Compound, Case, Method, Remark, Formation energy in charge state +1 [eV]
interstitial H in amorphous InGaZnO4, "mean over 6 sites with 2 In + 1 Ga around the hydroxyl's O, Fermi level at the conduction band minimum, against ½H2", HSE06, a learned potential made the glass; not checked against measurements, -0.47